First-principles data

CrTa₃ (space group P4/mmm), neutral boron at an interstitial site, supercell size: 32 atoms, chemical potential limit: Cr-rich by DFT-PBEsol => formation enthalpy 0.04 eV
PtHf₂Se₄Te₂, neutral platinum-on-selenium antisite (site 3 of 4) in a sheet, 27-atom supercell, referenced to the pure elements by DFT-PBEsol => formation enthalpy 1.61 eV
Hf4NbN4 (space group I4/m), neutral Nb vacancy, 36-atom cell, from the pure elements by DFT-PBEsol => formation enthalpy 2.22 eV
Al₅InP₃Sb₃ (space group P3m1), neutral phosphorus vacancy defect (site 1 of 3), 48-atom supercell, referenced to the pure elements by PET-OMat-S (machine-learned potential) => formation enthalpy 3.15 eV